First-principles data

| Formula | Space group | Case | Method | Theoretical widest gap near the Fermi level [eV] | Theoretical gap between filled and empty levels [eV] |
|---|---|---|---|---|---|
| Cd2MgZnS3Te | Pm | Tl substituting for Cd (next to 3 S and 1 Te), 1 in 8 | PBE+D3(BJ) | 0.487 | 0.000 |